| formula | case | method | remark | IR intensity per cell from the dynamic dipole normal to the surface [km/mol] |
|---|---|---|---|---|
| alpha-cristobalite SiO₂ (101) surface carrying 4.9 × 10¹⁴ single silanols/cm² | band of the antisymmetric Sn-O stretch of OH bonded to Sn (one mode per cell) at the reacting site before the step Sn-O-H* + HfCl4 → Sn-O-HfCl3* + HCl (earlier: SnCl4 binds at O-H and loses Cl as HCl, then H2O replaces the grafted group's Cl with OH, releasing HCl (three times)), in-plane cell area of 1.6 nm² | r2SCAN+rVV10 | not checked against measurements | 2.6 |